Computed values

Task: estimate the r2SCAN ΔSCF on r2SCAN+rVV10 geometries result for a surface Hf atom (bonded to 5 O and N, and to O of the adsorbate; 1.2 Å below the adsorbate-free surface's top heavy atom) beside intact adsorbed HCOOH on aminated monoclinic HfO₂(001) with 3.8 × 10¹⁴ cm⁻² bridging NH₂ and 3.8 × 10¹⁴ cm⁻² bridging OH (coverage 0.95 per nm²) (remark: its lab check passed, but had no case like this; the surface is metastable, as it has a lower form; its calibration, in a metal, may not carry over; at best metastable, as a reacted form is lower; less sure for a transition metal in a compound).
Answer: Hf 4f7/2 core-level binding energy (CLBE, from the surface's pre-adsorption vacuum level, aligned to one measured peak) 20.72 eV